Compound	Symmetry	Functional	Result	experiment
wurtzite aluminium arsenide	-	PBEsol	density ρ 3.685 g/cm³; length of lattice vector a 4.011 angstrom; lattice parameter c 6.591 angstrom; average distance from the Al site to its 4 nearest neighbors 2.461 angstrom	AlAs (zincblende, F-43m): density = 3.76 g/cm³ (calculated from lattice parameter)
ordered Sn₀.₈₇₅Si₀.₁₂₅	P3m1	r2SCAN	density ρ 5.367 g/cm³; ⟨dNN⟩ 2.752 angstrom; length of lattice vector a 4.535 angstrom; lattice parameter c 14.93 angstrom; average distance from the Sn site to its 4 nearest neighbors 2.797 angstrom	-